Simulation summary

HSE06 hybrid DFT gives a Si dangling bond (backed by one Ge, one O and one Si) near the interface of HfO2/SiO2 on Si0.75Ge0.25(001) strained to Si (0.6 Å into the Si0.75Ge0.25 from interface 1, the upper (001) face of Si0.75Ge0.25 against SiO2) (remark: one site in one model; one charge is only metastable; this method failed its lab check on Si and SiC) an ET,vert(-1→0) − EV(Si0.75Ge0.25) of 0.66 eV, a Franck-Condon shift in the final state of the -1 → 0 charge transition of 0.47 eV and a total mass-weighted displacement, 0/-1 of 2.8 amu^½ Å. HSE06 hybrid DFT predicts that interstitial H near the interface of Si0.75Ge0.25 on Si(001) with the Si0.75Ge0.25 coherently strained (4.1 Å into the Si0.75Ge0.25 from interface 1, bonded to 1 Ge + 1 Si at charge +1, bonded to 1 Si at charge -1) (remark: one site in one model; a metastable level; this method missed its lab check; includes rebonding) has an ET,vert(-1→0) − EV(Si0.75Ge0.25) of 0.06 eV, a Franck-Condon shift in the final state of the -1 → 0 charge transition of 0.20 eV and a total mass-weighted displacement, 0/-1 of 6.3 amu^½ Å. HSE06 hybrid DFT predicts that a silicon dangling bond with back bonds to two oxygen atoms and one silicon atom near the interface of SiO2 with Si0.75Ge0.25(110) strained to match the silicon lattice (1.4 Å into the amorphous SiO2 from interface 1) (remark: one site in one model; this method missed its lab check) has an ET,vert(+1→0) − EV(Si0.75Ge0.25) of 0.98 eV, a Franck-Condon shift in the final state of the +1 → 0 charge transition of 0.63 eV and a total mass-weighted displacement, +1/0 of 3.5 amu^½ Å.